DFT results

Task: estimate the r2SCAN meta-GGA result for a (211)-oriented cubic ZnCo2Mo surface [Fm-3m, no. 225].
Answer: WF 4.29 eV

Task: estimate the r2SCAN meta-GGA result for a (310)-oriented tetragonal Zr8ZnN4 surface [I4/m, no. 87].
Answer: WF 3.57 eV

Task: estimate the r2SCAN meta-GGA result for a (100)-oriented tetragonal Sn2Rh surface [I4/mcm, no. 140].
Answer: WF 4.40 eV

Q: What does r2SCAN meta-GGA give for a (001)-oriented tetragonal TiSiSb surface [P4/nmm, no. 129]?
A: The WF is 4.68 eV.

Task: estimate the r2SCAN meta-GGA result for a (111)-oriented orthorhombic Al2ZrSi surface [Pmma, no. 51].
Answer: WF 3.95 eV

Q: What does r2SCAN+rVV10 give for a (100)-oriented monoclinic Th5InTe4 surface [P2/m, no. 10]?
A: The WF is 2.81 eV.

Task: estimate the r2SCAN meta-GGA result for a (0001)-oriented rhombohedral Tl2Zr3C2 surface [R-3m, no. 166].
Answer: WF 4.34 eV

Q: What does r2SCAN meta-GGA give for a (101)-oriented orthorhombic FeMnB surface [Fmmm, no. 69]?
A: The WF is 3.87 eV.

Task: estimate the r2SCAN meta-GGA result for a (101)-oriented orthorhombic NiZrB2 surface [Cmcm, no. 63] (treated as non-magnetic).
Answer: WF 3.96 eV

Task: estimate the r2SCAN meta-GGA result for the (101) surface of HfAu [Cmcm].
Answer: WF 4.32 eV

Q: What does r2SCAN meta-GGA give for a (110)-oriented tetragonal Ir2MgO6 surface [P4_2/mnm, no. 136]?
A: The WF is 6.16 eV.

Q: What does r2SCAN meta-GGA give for a (211)-oriented B2 InPd surface?
A: The WF is 4.49 eV.

Task: estimate the r2SCAN meta-GGA result for a (001)-oriented orthorhombic nickel monoboride surface [Pnma, no. 62] (treated as non-magnetic).
Answer: WF 4.80 eV

Q: What does r2SCAN meta-GGA give for a (100)-oriented tetragonal Ag3Pd surface [I4/mmm, no. 139]?
A: The WF is 4.48 eV.

Task: estimate the r2SCAN meta-GGA result for a (001)-oriented monoclinic Pd2NiTe2 surface [P2_1/m, no. 11] (treated as non-magnetic).
Answer: WF 4.58 eV

Q: What does r2SCAN meta-GGA give for the (102) surface of TiB [Pnma]?
A: The WF is 4.20 eV.

Task: estimate the r2SCAN meta-GGA result for a (011)-oriented orthorhombic titanium diphosphide surface [Pnma, no. 62].
Answer: WF 4.93 eV

Q: What does r2SCAN meta-GGA give for the (11-20) surface of Ti3Fe5Ge2 [R-3m] (no spin)?
A: The WF is 4.53 eV.

Task: estimate the r2SCAN meta-GGA result for a (210)-oriented cubic Ir2MgSc surface [Fm-3m, no. 225].
Answer: WF 3.54 eV

Task: estimate the r2SCAN+rVV10 result for a (332)-oriented tetragonal HgAgTh4 surface [I422, no. 97].
Answer: WF 3.56 eV

Task: estimate the r2SCAN meta-GGA result for a (011)-oriented monoclinic Co2SiP surface [P2_1/c, no. 14] (treated as non-magnetic).
Answer: WF 5.20 eV

Task: estimate the r2SCAN meta-GGA result for a (211)-oriented cubic Sn3Pt2Mg surface [Pn-3m, no. 224].
Answer: WF 4.33 eV

Q: What does r2SCAN meta-GGA give for a (100)-oriented tetragonal Zr3MgC2N2 surface [I4/mmm, no. 139]?
A: The WF is 3.49 eV.

Task: estimate the r2SCAN meta-GGA result for a (001)-oriented tetragonal SnOs2Sc3Cs surface [I4/mmm, no. 139].
Answer: WF 1.07 eV